We ran r2SCAN on Ca$_{2}$Pt$_{2}$Si (Fdd2, #43) (remark: metallic, and in good metals electrons carry most of the heat) and found that its ratio of bulk modulus to shear modulus is 2.18, its longitudinal elastic wave velocity (v$_{l}$) is 4.16 km/s, its sound velocity v$_{T}$ (shear mode) is 2.22 km/s, its average sound velocity is 2.48 km/s, its Debye temperature θ$_{D}$ is 267 K and its κ$_{min}$ is 0.63 W/m·K. When V4AuGaC2 (P-6m2) is calculated with r2SCAN (remark: metallic, and in good metals electrons carry most of the heat), the electron thermal conductivity k$_{e}$ at 300 K (WF law) is 29 W/m·K, the ratio of bulk modulus to shear modulus is 1.75, the longitudinal elastic wave velocity (v$_{l}$) is 6.41 km/s, the sound velocity v$_{T}$ (shear mode) is 3.65 km/s, the average sound velocity is 4.06 km/s, the Debye temperature θ$_{D}$ is 527 K and the κ$_{min}$ is 1.5 W/m·K. We ran r2SCAN on Pb13O10Br6 (C2/c) and found that its VB1–VB2 splitting is 0.00 eV. When Ti$_{2}$MnRh$_{2}$CuAl$_{2}$ (P$\bar{4}$m2, #115) is calculated with r2SCAN, the avg. Im ε$_{inter}$ for λ from 800 to 2500 nm is 24. When RuIr (Pmmn, #59) is calculated with r2SCAN, the ΔH$_{f}$ is -0.03 eV/atom. When KNaAgSb (P2$_{1}$/m, #11) is calculated with r²SCAN+rVV10, the ΔH$_{f}$ is -0.45 eV/atom. When WCr3 (Fm-3m) is calculated with r2SCAN, the real part of the dielectric function at 633 nm is 19 and the ε$_{2}$ at 633 nm is 41. We ran r²SCAN+U on Mg4FeO5 (P-1) and found that its density-of-states mass of conduction electrons is 16 m₀, its conduction band effective density of states N$_{c}$ at 300 K is 1.6e+21 cm⁻³, its energy separation to the next conduction band of the same spin is 0.13 eV, its hole effective mass m$_{p}$* is 26 m₀, its hole DOS mass m$_{dh}$ is 15 m₀ and its effective density of states at the valence band edge at 300 K is 1.4e+21 cm⁻³.